Computed values

r2SCAN on HSE06 geometries gives the (Oᵢ–Pt_Si) defect complex in c-Si (charge +1, spin 1/2, about Cs symmetry, nucleus: Si with 4 Si at 2.35 to 2.37 Å, 4.01 Å from the atom with the most spin, mean of 2 alike) (remark: probably depends on the cell's size) a net spin on the atom (in its Voronoi cell) of 0.029 electrons.